* TiSi (space group Cmmm), +2% uniaxial strain along [001]: SCAN DOS near E<sub>F</sub> (about ±0.2 eV) 0.499 states/eV per atom, Fermi-surface average of v<sub>F</sub> 5.051 10⁵ m/s